Calculated properties

Pd-Ga compound PdGa3 in Cmcm / r2SCAN / ħω_p: 5.78 eV / RMS Fermi velocity: 9.51 ×10⁵ m/s / ρλ: 14.5 ×10⁻¹⁶ Ω m² / minimum unscreened plasma frequency: 5.13 eV / maximum plasma energy ħω_p: 6.83 eV / ρλ product along the best axis: 10.5 ×10⁻¹⁶ Ω m²
MoCrFe4 in F-43m / r2SCAN / ħω_p: 3.17 eV / RMS Fermi velocity: 2.93 ×10⁵ m/s / ρλ: 15.6 ×10⁻¹⁶ Ω m² / current spin polarisation P: 23 %
nickel arsenide in P-6m2 / r2SCAN / ħω_p: 5.35 eV / RMS Fermi velocity: 5.29 ×10⁵ m/s / ρλ: 9.77 ×10⁻¹⁶ Ω m² / minimum unscreened plasma frequency: 5.14 eV / maximum plasma energy ħω_p: 5.46 eV / ρλ product along the best axis: 9.62 ×10⁻¹⁶ Ω m²
CuZn2Ga8 in C2/m / r2SCAN / ħω_p: 6.18 eV / RMS Fermi velocity: 9.93 ×10⁵ m/s / ρλ: 13.7 ×10⁻¹⁶ Ω m² / minimum unscreened plasma frequency: 4.94 eV / maximum plasma energy ħω_p: 7.42 eV / ρλ product along the best axis: 9.73 ×10⁻¹⁶ Ω m²
Ag-Ga-Al compound AgGa2Al3 in C2/m / r2SCAN / ħω_p: 8.43 eV / RMS Fermi velocity: 11.3 ×10⁵ m/s / ρλ: 8.41 ×10⁻¹⁶ Ω m² / minimum unscreened plasma frequency: 7.90 eV / maximum plasma energy ħω_p: 8.76 eV / ρλ product along the best axis: 8.03 ×10⁻¹⁶ Ω m²
Mo-Pt-Zn compound MoPt6Zn in P4/mmm / r2SCAN / ħω_p: 3.39 eV / RMS Fermi velocity: 3.58 ×10⁵ m/s / ρλ: 17.3 ×10⁻¹⁶ Ω m² / minimum unscreened plasma frequency: 2.29 eV / maximum plasma energy ħω_p: 3.82 eV / ρλ product along the best axis: 13.7 ×10⁻¹⁶ Ω m²
calcium lanthanum gold antimonide CaLaAu2Sb2 in P63/mmc / r2SCAN+rVV10 / ħω_p: 2.43 eV / RMS Fermi velocity: 4.21 ×10⁵ m/s / ρλ: 38.1 ×10⁻¹⁶ Ω m² / minimum unscreened plasma frequency: 2.23 eV / maximum plasma energy ħω_p: 2.52 eV / ρλ product along the best axis: 35.4 ×10⁻¹⁶ Ω m²
Y-Ag-Ga compound Y2AgGa2 in C2/m / r2SCAN / ħω_p: 2.69 eV / RMS Fermi velocity: 3.71 ×10⁵ m/s / ρλ: 27.2 ×10⁻¹⁶ Ω m² / minimum unscreened plasma frequency: 1.95 eV / maximum plasma energy ħω_p: 3.23 eV / ρλ product along the best axis: 20.3 ×10⁻¹⁶ Ω m²
La2Rh3ZnSn4 in P-4m2 / r2SCAN / ħω_p: 3.95 eV / RMS Fermi velocity: 4.76 ×10⁵ m/s / ρλ: 16.2 ×10⁻¹⁶ Ω m² / minimum unscreened plasma frequency: 2.51 eV / maximum plasma energy ħω_p: 4.50 eV / ρλ product along the best axis: 13.1 ×10⁻¹⁶ Ω m²
Ni-Cu-Zn compound Ni2Cu5Zn5 in C2/m / r2SCAN / ħω_p: 6.62 eV / RMS Fermi velocity: 7.23 ×10⁵ m/s / ρλ: 8.90 ×10⁻¹⁶ Ω m² / minimum unscreened plasma frequency: 6.26 eV / maximum plasma energy ħω_p: 7.18 eV / ρλ product along the best axis: 8.17 ×10⁻¹⁶ Ω m²
Sc6P5Se in C2/m / r2SCAN / ħω_p: 3.48 eV / RMS Fermi velocity: 7.13 ×10⁵ m/s / ρλ: 29.4 ×10⁻¹⁶ Ω m² / minimum unscreened plasma frequency: 3.41 eV / maximum plasma energy ħω_p: 3.56 eV / ρλ product along the best axis: 27.7 ×10⁻¹⁶ Ω m²
praseodymium cobalt boride PrCo4B in P6/mmm / r2SCAN / ħω_p: 3.07 eV / RMS Fermi velocity: 3.17 ×10⁵ m/s / ρλ: 19.0 ×10⁻¹⁶ Ω m² / minimum unscreened plasma frequency: 2.68 eV / maximum plasma energy ħω_p: 3.74 eV / ρλ product along the best axis: 16.8 ×10⁻¹⁶ Ω m²
Nb-Mn-Pt compound Nb2MnPt3 in Cmmm / r2SCAN / ħω_p: 4.09 eV / RMS Fermi velocity: 4.14 ×10⁵ m/s / ρλ: 13.6 ×10⁻¹⁶ Ω m² / minimum unscreened plasma frequency: 2.88 eV / maximum plasma energy ħω_p: 5.05 eV / ρλ product along the best axis: 9.88 ×10⁻¹⁶ Ω m²
Ba-Au-Zn-Sn compound Ba2Au6ZnSn in C2/m / r2SCAN / ħω_p: 3.33 eV / RMS Fermi velocity: 5.96 ×10⁵ m/s / ρλ: 27.9 ×10⁻¹⁶ Ω m² / minimum unscreened plasma frequency: 2.38 eV / maximum plasma energy ħω_p: 3.89 eV / ρλ product along the best axis: 21.2 ×10⁻¹⁶ Ω m²
LaAu7Zn5 in Imm2 / r2SCAN / ħω_p: 4.68 eV / RMS Fermi velocity: 6.53 ×10⁵ m/s / ρλ: 15.7 ×10⁻¹⁶ Ω m² / minimum unscreened plasma frequency: 4.27 eV / maximum plasma energy ħω_p: 5.17 eV / ρλ product along the best axis: 13.7 ×10⁻¹⁶ Ω m²
Cu-Ag-In compound Cu3Ag2In8 in Cmmm / r2SCAN / ħω_p: 6.61 eV / RMS Fermi velocity: 10.4 ×10⁵ m/s / ρλ: 12.5 ×10⁻¹⁶ Ω m² / minimum unscreened plasma frequency: 6.22 eV / maximum plasma energy ħω_p: 6.85 eV / ρλ product along the best axis: 12.1 ×10⁻¹⁶ Ω m²